With r2SCAN on HSE06 geometries, we obtain for Co_{Ti} in tetragonal SrTiO3 (charge 0, spin 1/2, about C1 symmetry, nucleus: O with 1 Co at 1.91 Å, 1 Ti at 1.98 Å and 4 Sr at 2.66 to 2.77 Å, 1.91 Å from the atom with the most spin) (remark: some of the distortion may be the host's own) an electric quadrupole interaction constant eQV_zz/h of O-17 of -6.11 MHz and a net spin within the atom's Voronoi cell of -0.038 electrons.
Calculations on As_{O} in monoclinic ZrO2 (at the O site with 3 Zr neighbors (average distance 2.09 Å), spin moment 0 μB in the +1 charge state and 1 μB in the 0 charge state, with the +1 charge state in a metastable structure) with hybrid DFT (HSE06) (remark: it has rearranged away from the named sites; one charge is never the lowest (negative U)) yield a mass-weighted atomic displacement between the relaxed +1 and 0 charge states of 4.81 amu^½ Å and a largest atomic displacement between the +1 and 0 charge states of 0.45 angstrom.
Calculations on the (Hf_{Al}–Hf_{Al}) defect complex in theta-Al2O3 (most stable configuration of each charge state) with DD-r2SCAN (remark: not checked against measurements) yield a donor level (0/1+) above E_v of 6.51 eV, a pressure coefficient of ε(+1/0) − E_V of -8 meV/GPa and a rate of change with pressure of E_C − E_T for the (+1/0) level of 53 meV/GPa.
Calculations on the (Sc_{Hf}–C_{O}) defect complex in orthorhombic HfO2 (Pca21, orthorhombic) (charge 0, spin 1/2, on the O site with 3 Hf at a mean 2.10 Å, about C1 symmetry, nucleus: Hf with 7 O at 2.03 to 2.25 Å, 4.64 Å from the atom with the most spin) with hybrid DFT (HSE06) (remark: this charge is never the stable one; the electron may be partly the host's own; the isotropic part lacks core polarization) yield an isotropic hyperfine coupling constant of ¹⁷⁷Hf of 10.6 MHz and an axial part (A∥ − A_iso)/2 of the ¹⁷⁷Hf hyperfine tensor of 0.56 MHz.
Calculations on the reaction Si-O + H2S → Si-SH + H-O of one molecule with one Si-O bond in phosphosilicate glass with one P to eight Si (modelled as Si32P4O74) (at one 1.63 Å bond picked for a low transition state, with the attacked Si bonded to 4 O, and the leaving O to 2 Si at an angle of 127° to the bond) with r2SCAN+rVV10 (remark: the glass is a bond-switching model) yield a ZPE correction to the energy of the reactant complex (relative to the isolated molecule and pristine glass) of 0.07 eV, a zero-point vibrational energy (ZPVE) correction to the saddle-point energy relative to the free molecule and the gas-free glass of -0.01 eV and a zero-point energy correction to the reaction energy (relative to the free gas and the empty glass) of 0.14 eV.
Calculations on an O atom (bonded to C and Al, and to Si of the surface) of intact adsorbed AlMe2(OiPr) on clean (010)-oriented NiSi surface (Pnma convention, b shorter than a and c) (adsorbed at an areal density of 0.44/nm²) with PBEsol ΔSCF on r2SCAN+rVV10 geometries (remark: its lab check passed, but had no case like this; the thin slab distorts; the surface is metastable, as it has a lower form; at best metastable, as a reacted form is lower) yield an E_B(O 1s) (E_F = 0, calibrated to one experimental line) of 532.67 eV.
With PBEsol on HSE06 geometries, we obtain for the (H_{i}–Li_{Ga}) defect complex in wurtzite GaN (charge 0, spin 1/2, about Cs symmetry, nucleus: Li with 4 N at 1.89 to 2.39 Å, 1 H at 1.90 Å and 3 Ga at 2.59 to 2.69 Å, part of the defect, 2.12 Å from the atom with the most spin) an a_iso(⁷Li) of -5.47 MHz, an axial component b of the ⁷Li hyperfine tensor (A∥ = A_iso + 2b) of 2.19 MHz, a ⁷Li quadrupole coupling constant (QCC) of 0.36 MHz and a net spin within the atom's Voronoi cell of 0.021 electrons.
Calculations on an O atom (bonded to 3 Ga; 2.81 Å from the defect) at interstitial H (charge -1; as H on metal; nearest metals Ga at 1.5 Å, In at 2.3 Å, Ga at 2.3 Å, Ga at 3.5 Å and Ga at 3.5 Å) in amorphous In-Ga oxide (In:Ga = 1:5) with DFT (r2SCAN) (remark: not checked against measurements; a learned potential made the glass; usually not the lowest form at this charge; includes a lasting rearrangement of the glass; without the cell's charged background, about 0.2 eV higher per unit of positive charge; with the core hole its sign may differ) yield an initial-state contribution to the O 1s binding energy shift from the average over O atoms in the defect-free film of 0.28 eV and an initial-state ΔBE(O 1s) vs. the same atom without the defect of -0.06 eV.